DFT results

Formula; Space group; Functional; Mixing enthalpy with respect to I-4m2 RbGa3 and I-4m2 CsGa3 [meV/atom]
Ga9RbCs2; I-4m2; DFT-PBE; -0.860